With HSE, we obtain for SnGe in F-43m (+4.5% biaxial strain in the (001) plane) (remark: doubtful) a calculated energy band gap of 0.31 eV.
Calculations on orthorhombic ordered In₀.₅Ga₀.₅P₀.₅Sb₀.₅ in Pmm2, #25 ((100) in-plane biaxial strain of +1%) with MS0 yield an average volume per atom of 27.7 Å³/atom.
With mBEEF, we obtain for cubic InNiPdSn in F-43m, #216 (remark: doubtful: it includes the strain energy of another functional's geometry) a heat of formation of -0.27 eV/atom.
Calculations on cubic AlAu₂Mg in Fm-3m, #225 with DFT-LDA yield an average volume per atom of 16.1 Å³/atom.
Calculations on rhombohedral ordered In₀.₂Al₀.₈P₀.₂As₀.₈ in R3m, #160 (uniaxially strained by +1.5% along [0001], zero transverse strain) with GGA-PBEsol yield an energy relative to the unstrained structure of 2.226 meV atom⁻¹ and a uniaxial stress (+ tensile, − compressive) of 2.021 GPa.
With revM06, we obtain for tetragonal AlNaTe₂ in I-42d, #122 (fixed AgAlTe₂ cell) a calculated minimum direct band gap of 4.674 eV.
With GGA-PBEsol, we obtain for monoclinic In₃P₂Sb in Cm, #8 a transverse sound velocity v_t of the polycrystalline aggregate of 2.256 km s⁻¹ and a θ_D from the mean sound velocity of 246.1 K.
With SevenNet-l3i5 (machine-learned potential), we obtain for hexagonal LaRh₂Zn₃ in P6/mmm, #191 a Voigt–Reuss–Hill shear modulus of 15.94 GPa, a Hill-averaged Young's modulus of 45.75 GPa, a C11 of 115.0 GPa, a C12 of 112.2 GPa, a C13 of 104.4 GPa and a C33 of 216.7 GPa.
With GGA-PBEsol, we obtain for hexagonal AgBaSn in P-6m2, #187 a θ_D from the mean sound velocity of 181.9 K.
With PET-MAD-S 1.6 (machine-learned potential), we obtain for tetragonal Al₅Cu₄Pt in P4/mmm, #123 a softest optical mode frequency at q = 0 (negative if unstable) of 65.84 cm⁻¹.
With HSE, we obtain for anti-ThCr2Si2-type BiLa₂O₂ an average volume per atom of 23.6 Å³/atom.
With GGA-PBEsol, we obtain for Mg2Ag4Si2SeS7 in Pm a CBM effective mass of 0.21 mₑ.